Within r2SCAN+U, rhombohedral VGaF3 in R3m is found to have a volume of 14.4 Å³ per atom.